{"compound": "NiFe", "space_group": "P4mm", "method": "r2SCAN meta-GGA", "remark": "doubtful: it includes the strain energy of another functional's geometry", "ΔEf [eV/atom]": -0.07}
{"compound": "In3P2Sb", "space_group": "#156", "method": "MACE-MPA-0 (machine-learned potential)", "ΔEf [eV/atom]": -0.15}
{"compound": "MgCdSnGeO6", "space_group": "#146", "method": "DFT (PBEsol)", "ΔEf [eV/atom]": -1.83}
{"compound": "YScAlN3", "space_group": "Pm", "method": "r2SCAN meta-GGA", "ΔEf [eV/atom]": -1.70}
{"compound": "hafnium vanadium selenide HfVSe4", "space_group": "#166", "method": "DFT (PBE)", "remark": "doubtful: it includes the strain energy of another functional's geometry", "ΔEf [eV/atom]": -0.65}
{"compound": "ordered NiSi0.25Ge0.75", "space_group": "#6", "method": "DFT (PBEsol)", "ΔEf [eV/atom]": -0.42}
{"compound": "LiCuF2", "space_group": "P4/mmm", "method": "PBE+D3(BJ)", "ΔEf [eV/atom]": -1.79}
{"compound": "Ca3PVO7", "space_group": "I4mm", "method": "DFT (PBE)", "ΔEf [eV/atom]": -2.49}
{"compound": "eta-Cu2In", "method": "DFT (PBE)", "ΔEf [eV/atom]": 0.06, "experiment": "formation enthalpy -24 kJ/mol, or -0.0829 eV/atom (η)"}
{"compound": "barium calcium ruthenium oxide BaCaRu2O6", "space_group": "#44", "method": "PW91", "remark": "doubtful: it includes the strain energy of another functional's geometry", "ΔEf [eV/atom]": -1.83}
{"compound": "lithium lanthanum silver germanide LiLaAg4Ge4", "space_group": "#99", "method": "DFT (PBE)", "remark": "doubtful: it includes the strain energy of another functional's geometry", "ΔEf [eV/atom]": -0.15}
{"compound": "Heusler AlTaRu2", "space_group": "Fm-3m", "method": "DFT (PBE)", "ΔEf [eV/atom]": -0.73}
{"compound": "MgGeO2", "space_group": "P4mm", "method": "DFT-LDA", "remark": "doubtful: it includes the strain energy of another functional's geometry", "ΔEf [eV/atom]": -1.90}
{"compound": "intermetallic Mo3Fe3Ga2", "space_group": "#166", "method": "DFT (PBEsol)", "ΔEf [eV/atom]": -0.02}
{"compound": "Tl2BiAsSnS6", "space_group": "#143", "method": "MACE-MPA-0 (machine-learned potential)", "ΔEf [eV/atom]": -0.33}
{"compound": "cobalt nickel silicide CoNiSi2", "space_group": "#4", "method": "DFT (PBEsol)", "ΔEf [eV/atom]": -0.64}
{"compound": "rock-salt NaCl", "space_group": "Fm-3m", "method": "DFT-LDA", "ΔEf [eV/atom]": -2.07, "experiment": "formation enthalpy -411.15 kJ/mol, or -2.1306 eV/atom (298.15 K)"}
{"compound": "MnGaSe2I", "space_group": "#10", "method": "MACE-MPA-0 (machine-learned potential)", "remark": "not the ground state", "ΔEf [eV/atom]": -0.30}
{"compound": "Hf2ZrC2N", "space_group": "#164", "method": "LAK", "remark": "doubtful: it includes the strain energy of another functional's geometry", "ΔEf [eV/atom]": -1.36}
{"compound": "intermetallic Nb3W3Co6Ni", "space_group": "#8", "method": "AM05", "remark": "doubtful: it includes the strain energy of another functional's geometry", "ΔEf [eV/atom]": -0.18}
{"compound": "ordered Ga0.8Al0.2P", "space_group": "#8", "method": "WC", "remark": "doubtful: it includes the strain energy of another functional's geometry", "ΔEf [eV/atom]": -0.43}
{"compound": "CsSc2P2", "space_group": "I4/mmm", "method": "DFT (PBEsol)", "ΔEf [eV/atom]": -0.99}
{"compound": "intermetallic Fe5Pd", "space_group": "#164", "method": "MACE-MPA-0 (machine-learned potential)", "remark": "not the ground state", "ΔEf [eV/atom]": 0.15}
{"compound": "tungsten molybdenum silicide W2MoSi6", "space_group": "#21", "method": "PET-OMAD-S (machine-learned potential)", "ΔEf [eV/atom]": -0.45}
{"compound": "lead mercury telluride PbHgTe2", "space_group": "#166", "method": "PET-OMat-S (machine-learned potential)", "ΔEf [eV/atom]": -0.18}
{"compound": "lithium chromium manganese oxide Li4Cr3MnO8", "space_group": "#2", "method": "PBE+U", "ΔEf [eV/atom]": -2.34}
{"compound": "ordered Ge1.5Si1.5N4", "space_group": "#166", "method": "DFT (PBE)", "remark": "doubtful: it includes the strain energy of another functional's geometry", "ΔEf [eV/atom]": -0.46}
{"compound": "ordered Si3.5Ge0.5C3", "space_group": "#8", "method": "PET-OMAD-S (machine-learned potential)", "ΔEf [eV/atom]": 0.42}
{"compound": "cadmium hafnium zirconium oxide Cd2HfZrO6", "space_group": "#225", "method": "DFT (PBE)", "ΔEf [eV/atom]": -2.15}
{"compound": "rhenium vanadium sulfide ReVS4", "space_group": "#187", "method": "PBE+D3(BJ)", "ΔEf [eV/atom]": -0.71}
{"compound": "zirconium molybdenum nitride Zr3MoN4", "space_group": "#187", "method": "RPBE", "remark": "doubtful: it includes the strain energy of another functional's geometry", "ΔEf [eV/atom]": -1.26}
{"compound": "intermetallic Ni5Au2", "space_group": "#12", "method": "DFT (PBE)", "ΔEf [eV/atom]": 0.09}